- strontium uranate (SrUO<sub>4</sub>) (No. 57), temperature: 300: Boltzmann equation in PET-OMat, on a structure that the potential relaxed and DFT didn't average κ<sub>L</sub> at 300 K (MLIP, BTE) 1.60 W/m-K, phonon thermal conductivity in the direction of highest conductivity at 300 K from Boltzmann transport calculations with an ML potential 2.02 W/m-K, phonon thermal conductivity κ<sub>ph</sub> in the direction where it is lowest, from the Boltzmann equation with an ML potential at 300 K 1.05 W/m-K, ratio of largest to smallest principal lattice thermal conductivity at 300 K from the phonon Boltzmann equation with a machine-learnt potential 1.93, orientation-averaged phonon thermal conductivity at 300 K excluding phonon-isotope scattering (BTE with MLIP force constants) 1.60 W/m-K, average phonon linewidth as a percentage of frequency at 300 K from a BTE calculation with a machine learning potential (MLP) 5.0 %
- AgAuS (No. 70): r²SCAN crystallographic density D<sub>x</sub> 8.84 g/cm^3, formation energy with respect to competing phases 23 meV/atom, crystal binding energy relative to isolated atoms 3.19 eV atom⁻¹; vs experimental value: AgAuS (petrovskaite): density 9.44 g/cm³ (X-ray density)
- cotunnite-type zirconium dioxide: PBE0 computed band gap E<sub>g</sub> 5.25 eV; vs experimental value: ZrO2 (phase not stated): band gap 5.8 eV (gate oxide)
- O<sub>4</sub>RaW (No. 141): r²SCAN magnetization M 0.00 μB per atom
- rock salt thorium monocarbide: HSE06 with spin-orbit coupling magnitude of the HSE06 energy of the closest Weyl/Dirac node relative to the Fermi level 0.02 eV, Weyl node separation (nodes closest to E<sub>F</sub>, HSE06) 0.00 Å⁻¹, smallest band gap on a k-space sphere around the Weyl or Dirac node closest to the Fermi level (HSE06) 0.164 eV, log₁₀ of the HSE06 free-electron density n (cm⁻³) at 300 K 21.0
- Na<sub>4</sub>O<sub>5</sub>W (No. 2): r2SCAN+U E<sub>form</sub> -2.16 eV atom⁻¹
- GaLiZn (No. 187): r2SCAN, for the best-conducting or the mean polarisation lowest plasmon energy (best-conducting or mean polarization) 12.73 eV
- PbGe5Te6 (Cm): r2SCAN+rVV10 computed band gap E<sub>g</sub> 0.71 eV
- CaS<sub>8</sub>Si<sub>2</sub>Sr<sub>3</sub> (No. 1): r²SCAN static dielectric constant 12.3
- As<sub>4</sub>BeCdSi<sub>2</sub> (No. 82): r2SCAN+rVV10 cell volume per atom 21.2 Å³ per atom
- O<sub>2</sub>Y<sub>2</sub>Zn (No. 139): r²SCAN magnetization M 0.00 μB per atom
- F<sub>8</sub>LiN<sub>2</sub>NaW<sub>2</sub> (No. 81): HSE06 computed E<sub>g</sub>^dir 4.11 eV
- LuPaO4 (I41/amd), temperature: 300: r²SCAN proportion of heat-carrying phonon scattering due to four-phonon interactions in an r2SCAN BTE calculation at 300 K 4 %, phonon mean free path at which the normalized cumulative κ<sub>L</sub> reaches 0.5 (BTE with r2SCAN, T = 300 K) 13.5 nm
- Pt3CuAl8 (I4/mmm): LDA cell volume per atom 16.4 Å³ per atom
- As<sub>3</sub>Cd<sub>4</sub>Cs (No. 123), temperature: 300: Boltzmann equation in PET-MAD, on a structure that the potential relaxed and DFT didn't average κ<sub>L</sub> at 300 K (MLIP, BTE) 0.91 W/m-K, phonon thermal conductivity in the direction of highest conductivity at 300 K from Boltzmann transport calculations with an ML potential 1.09 W/m-K, phonon thermal conductivity κ<sub>ph</sub> in the direction where it is lowest, from the Boltzmann equation with an ML potential at 300 K 0.56 W/m-K, ratio of largest to smallest principal lattice thermal conductivity at 300 K from the phonon Boltzmann equation with a machine-learnt potential 1.95, orientation-averaged phonon thermal conductivity at 300 K excluding phonon-isotope scattering (BTE with MLIP force constants) 0.91 W/m-K, average phonon linewidth as a percentage of frequency at 300 K from a BTE calculation with a machine learning potential (MLP) 5.9 %
- BaHfSe<sub>3</sub> (No. 62): r²SCAN electronic contribution to the dielectric constant 9.11